Computed values

* bare W(110) against amorphous Si<sub>3</sub>N<sub>4</sub> having 4.3 NH<sub>2</sub> and 4.3 NH sites per nm², initial uptake of SiH3(NSi2H6) after the inhibitor aniline (100 Pa; a layer with a one-molecule gap in each cell wherever it stays), under 10 Pa of precursor: transition-state theory on r2SCAN+rVV10 (no better than guessing on published processes) (remark: this method missed its lab check on sticking probabilities; first steps on ideal surfaces, not a film's selectivity; one patch of a glass that a learned potential made; the slab has a lower form; this approach missed its lab check on selectivity; uptake on Si3N4 may be too low; uptake on W(110) may be too high) log10 of the uptake rate on W(110) over that on Si3N4 (150 °C) 9.0, log10 of the uptake rate on W(110) over that on Si3N4 (250 °C) 8.3, log10 of the uptake rate on W(110) over that on Si3N4 (350 °C) 7.8